{"formula": "NbBe4", "sg": "I4/mmm", "case": "(102) surface", "xc": "r2SCAN", "surface energy γ [J/m^2]": 3.04}
{"formula": "PbLa3I3 (110) surface", "sg": "I4132, No. 214", "xc": "r2SCAN", "surface energy γ [J/m^2]": 0.38}
{"formula": "Cs24Pr7AlO24", "sg": "Cm", "case": "(010) surface", "xc": "r2SCAN", "remark": "perhaps lowered by a distortion", "surface energy γ [J/m^2]": 0.26}
{"formula": "HfCrSi (110) surface", "sg": "Pnma, No. 62", "xc": "r2SCAN", "surface energy γ [J/m^2]": 2.29}
{"formula": "W5Mo4 (211) surface", "sg": "I4/mmm, No. 139", "xc": "r2SCAN", "surface energy γ [J/m^2]": 3.56}
{"formula": "CeNiC2 (100) surface", "sg": "Amm2, No. 38", "xc": "r2SCAN", "surface energy γ [J/m^2]": 1.62}
{"formula": "Zr2PtAl3", "sg": "P63/mmc", "case": "(21-30) surface", "xc": "r2SCAN", "surface energy γ [J/m^2]": 1.91}
{"formula": "Be15CdSn16P32 (112) surface", "sg": "P-4, No. 81", "xc": "r2SCAN", "remark": "may be polar", "surface energy γ [J/m^2]": 1.03}
{"formula": "LaMgCu2 (10-12) surface", "sg": "P63/mmc, No. 194", "xc": "r2SCAN", "remark": "perhaps lowered by a distortion", "surface energy γ [J/m^2]": 1.04}
{"formula": "CuAuSn (331) surface", "sg": "F-43m, No. 216", "xc": "r2SCAN", "surface energy γ [J/m^2]": 0.84}
{"formula": "stannite CuZn2GaSe4 (101) surface", "xc": "r²SCAN+rVV10", "surface energy γ [J/m^2]": 0.66}
{"formula": "cubic pyrochlore Ca2Ta2O7 (331) surface", "xc": "r2SCAN", "remark": "may be polar", "surface energy γ [J/m^2]": 1.58}
{"formula": "BaCu2GeTe4", "sg": "Ama2", "case": "(120) surface", "xc": "r²SCAN+rVV10", "surface energy γ [J/m^2]": 0.47}
{"formula": "YSn2", "sg": "Cmcm", "case": "(101) surface", "xc": "r2SCAN", "surface energy γ [J/m^2]": 0.93}
{"formula": "1T-PtS2 (0001) surface", "xc": "r²SCAN+D4", "surface energy γ [J/m^2]": 0.17}
{"formula": "Ba8Sr7Bi8CdIn8O48 (-111) surface", "sg": "P1, No. 1", "xc": "r2SCAN", "remark": "may be polar", "surface energy γ [J/m^2]": 1.18}